Calculated properties

Hg3MgAs16 (P1) (temperature: 600, carriers: electrons, doping: 19) was studied in DFT (r2SCAN), where its second-best-axis μn at 600 K computed with AMSET equals 36 cm²/Vs, its polar optical phonon (POP) fraction of intrinsic electron scattering at 600 K equals 94 %, its Fröhlich scattering rate for electrons in the pristine material at 600 K equals 77.3 per ps, its electron mobility at n = 10¹⁹ cm⁻³ and 600 K (AMSET) equals 34 cm²/Vs, its electrical conductivity at an electron concentration of 10¹⁹ cm⁻³ and 600 K (AMSET) equals 54 S/cm and its maximum n-type power factor along the best axis at 600 K (AMSET) equals 16.5 μW/(cm K²).